Cd₃HgSe₄ in Pmc2₁, neutral mercury-on-cadmium antisite (site 1 of 2), supercell size: 32 atoms by GGA-PBEsol -> computed gap between filled and empty levels 0.055 eV
CaMgAl in P6̄2m, germanium-for-aluminum substitution (next to 6 Ca and 3 Mg), substituted fraction x = 1/9 by r2SCAN meta-GGA -> density of states within about 0.4 eV of the Fermi level 0.431 states/eV per atom
Ca₂Cu₃Ga(101̄0) surface in P6₃/mmc, 4.6 Å slab by r2SCAN meta-GGA -> density of states within about 0.2 eV of the Fermi level 0.619 states/eV per atom
MgGeAs2 in I-42d, Mo substituting for Ge, 1 in 8 by GGA-PBEsol -> substitution energy 1.75 eV
AuAgSn₂(001) surface in P2₁/m, 7.0 Å slab by r2SCAN meta-GGA -> work function 4.03 eV
TiTe₂ (titanium ditelluride) in P6₃mc, bismuth-for-tellurium substitution (site 1 of 2), substituted fraction x = 1/16 by rev-vdW-DF2 (remark: doubtful: it includes the strain energy of another functional's geometry) -> substitution energy 1.23 eV
Sr₂Ir₃CuGa₄ in P4̄m2, calcium-for-strontium substitution, doped with 25% calcium by r2SCAN meta-GGA -> density of states within about 0.4 eV of the Fermi level 0.436 states/eV per atom
Ta₂NiGe(100) surface in P2₁/m, 9.6 Å slab by HSE06 hybrid DFT -> computed band gap 0.00 eV
Ti₅In₂ in C2/m, gallium-for-indium substitution, substituted fraction x = 1/8 by r2SCAN meta-GGA -> lattice constant a 9.788 Å, lattice constant b 3.878 Å, lattice constant c 6.652 Å, mean distance from the doped site to its 12 nearest neighbours 2.896 Å, change in volume per atom -1.339 %
TaCo₅(100) surface in Cmmm, 5.3 Å slab by DFT-LDA -> work function 4.54 eV
Au₅AgSb in P4/mmm, neutral missing silver atom, supercell size: 28 atoms by HSE06 hybrid DFT -> density of states within about 0.4 eV of the Fermi level 0.312 states/eV per atom
In₃GaAs₃Sb in P1 by HSE06 hybrid DFT -> computed gap between filled and empty levels 0.024 eV